{"compound": "Ti₆CrSb₂", "space_group": "Amm2", "system": "at 6 GPa", "method": "r²SCAN-L", "remark": "doubtful: the average over energy may be far from the value at the Fermi level itself, and can even change the other way", "electronic density of states near the Fermi level (within about 0.2 eV) [states/eV per atom]": 1.051}
{"compound": "Ir₂NbGe₂", "space_group": "I4/mmm", "method": "GGA-PBEsol", "electronic density of states near the Fermi level (within about 0.2 eV) [states/eV per atom]": 0.478, "stiffness matrix element C11 [GPa]": 303.1, "stiffness matrix element C12 [GPa]": 170.1, "stiffness matrix element C13 [GPa]": 156.0, "stiffness matrix element C33 [GPa]": 351.2, "stiffness matrix element C44 [GPa]": -0.44}
{"compound": "CaZnGe", "space_group": "P63/mmc", "method": "r²SCAN+SOC", "electronic density of states near the Fermi level (within about 0.2 eV) [states/eV per atom]": 0.189}
{"compound": "PtZrSe₃Te", "space_group": "Pm", "system": "-1.5% uniaxial strain along [001]", "method": "r²SCAN+rVV10", "electronic density of states near the Fermi level (within about 0.2 eV) [states/eV per atom]": 0.115, "E_strained − E_unstrained [meV atom⁻¹]": 1.456, "uniaxial tensile stress (negative in compression) [GPa]": -1.264}
{"compound": "CuAu₂AgIn₂", "space_group": "R3m", "method": "r²SCAN+rVV10", "electronic density of states near the Fermi level (within about 0.2 eV) [states/eV per atom]": 0.381}
{"compound": "Sr₂CaRuO₆", "space_group": "I4/m", "system": "-2.4% biaxial strain in the (001) plane", "method": "r²SCAN", "electronic density of states near the Fermi level (within about 0.2 eV) [states/eV per atom]": 0.243, "spin polarization around the Fermi energy [%]": 99.99, "maximum local spin moment [Bohr magnetons]": 1.178, "E_strained − E_unstrained [meV atom⁻¹]": 10.53, "average in-plane normal stress (+ tensile, − compressive) [GPa]": -5.587}
{"compound": "V₂Re₇", "space_group": "P3̄m1", "system": "-2.4% biaxial strain in the (0001) plane, other dimensions held", "method": "r²SCAN", "electronic density of states near the Fermi level (within about 0.2 eV) [states/eV per atom]": 0.706, "E_strained − E_unstrained [meV atom⁻¹]": 44.73, "average in-plane normal stress (+ tensile, − compressive) [GPa]": -22.00}
{"compound": "PdIn2F5", "space_group": "P4/mmm", "system": "+1% biaxial strain in the (001) plane", "method": "DFT-LDA", "electronic density of states near the Fermi level (within about 0.2 eV) [states/eV per atom]": 0.067}
{"compound": "YScAu₂Cd₂", "space_group": "P4/mmm", "system": "+1.5% biaxial strain in the (110) plane", "method": "AM05", "electronic density of states near the Fermi level (within about 0.2 eV) [states/eV per atom]": 0.501}
{"compound": "Re₃Ir", "space_group": "Pm3̄m", "system": "-1% biaxial strain in the (001) plane", "method": "LDA+SOC", "electronic density of states near the Fermi level (within about 0.2 eV) [states/eV per atom]": 0.728, "mean carrier speed at the Fermi energy [10⁵ m/s]": 5.367}
{"compound": "D022 niobium trialuminide", "space_group": "I4/mmm", "system": "-1% biaxial strain in the (110) plane", "method": "HISS", "electronic density of states near the Fermi level (within about 0.2 eV) [states/eV per atom]": 0.111, "E_strained − E_unstrained [meV atom⁻¹]": 3.696, "average in-plane normal stress (+ tensile, − compressive) [GPa]": -3.889}
{"compound": "GeSbTe₃", "space_group": "R3m", "system": "+4.5% biaxial strain in the (0001) plane", "method": "HSE", "electronic density of states near the Fermi level (within about 0.2 eV) [states/eV per atom]": 0.602}